Computed values

Q: What does r2SCAN+rVV10 give for a neutral S vacancy in Ca6Bi2S9 (P-3m1)?
A: The change in total cell magnetization due to one vacancy is 0.00 μ_B.

Q: What does r2SCAN+rVV10 give for Ir2RuPdTe8 (P-1, no. 2)?
A: The density is 9.28 g/cm3, the energy relative to the most stable decomposition products is 24 meV atom⁻¹, the atomisation energy per atom is 4.20 eV per atom and the DOS(EF) is 0.24 per eV per atom.

As measured, IrMn3 (L12 (AuCu3 type), Pm-3m) has a density of 11.07 g/cm³.
Q: What does DFT (r2SCAN) give for IrMn3 (P63/mmc, no. 194)?
A: The density is 10.49 g/cm3, the energy relative to the most stable decomposition products is 28 meV atom⁻¹, the atomisation energy per atom is 4.54 eV per atom and the DOS(EF) is 0.51 per eV per atom.

Task: estimate the DFT (r2SCAN) result for the (211) surface of RhBi4 (Im-3m) (remark: perhaps lowered by a distortion).
Answer: surface energy σ 0.00 J/m^2

Q: What does DFT (r2SCAN) give for PuY3Ge3 (R3c, no. 161)?
A: The max. atomic moment is 4.90 μ_B, the magnetisation μ0M is 0.00 T, the unsigned degree of spin polarisation at EF is 0.00 % and the energy change from FM to the most stable non-FM ordering is -4 meV per magnetic atom.

Q: What does r2SCAN+D4 give for SbSe2 (C2/m)?
A: The shear modulus is 13 GPa and the Young modulus is 33 GPa.

Task: estimate the DFT (r2SCAN) result for TaZn2N3 (Cmc21, no. 36).
Answer: magnetization M 0.00 μB/atom

Q: What does DFT (r2SCAN) give for the MgSc8S14H6Se2(100) surface (C2, no. 5)?
A: The surface energy σ is 0.42 J/m^2.

Task: estimate the DFT (r2SCAN) result for Ga4BeP4Se (Pmn21, no. 31).
Answer: shear modulus 56 GPa and Young modulus 138 GPa

Task: estimate the DFT (r2SCAN) result for SnNi2Se3 (P21, no. 4).
Answer: magnetization M 0.00 μB/atom

Q: What does DFT (r2SCAN) give for Mg3CdSe4 (P-43m)?
A: The high-frequency dielectric constant ε∞ (r2SCAN) is 4.69.

Q: What does r2SCAN+U give for V3BiSr4K4O16 (P1, no. 1)?
A: The incompressibility is 57 GPa.